Calculated properties

With DD-PBE0 on HSE06 geometries, we obtain for the Sr-H pair (Sr_{Hf}–Hᵢ) in o-HfO₂ in Pca2₁, orthorhombic (charge 0, spin 1/2, about C1 symmetry, nucleus: Hf with 7 O at 2.01 to 2.32 Å, 2.09 Å from the atom with the most spin) (remark: this charge is never the stable one; the electron may be partly the host's own; the isotropic part lacks core polarization) an A_iso(¹⁷⁷Hf) of -23.5 MHz and a ¹⁷⁷Hf anisotropic hyperfine parameter b (A∥ = a + 2b) of -0.91 MHz.
With PBEsol on HSE06 geometries, we obtain for the F-Ti pair (F_{O}–Ti_{Hf}) in HfZrO₄ in Pc, monoclinic (polar orthorhombic phase, Hf and Zr in alternate (001) planes, charge +2, spin 1/2, on the O site with 1 Hf and 2 Zr at a mean 2.11 Å, about C1 symmetry, nucleus: Hf with 7 O at 2.11 to 2.22 Å, 2.16 Å from the atom with the most spin) (remark: hardly checked against measurements for such a metal; the isotropic part lacks core polarization) an A_iso(¹⁷⁷Hf) of -12.6 MHz and a ¹⁷⁷Hf anisotropic hyperfine parameter b (A∥ = a + 2b) of -0.34 MHz.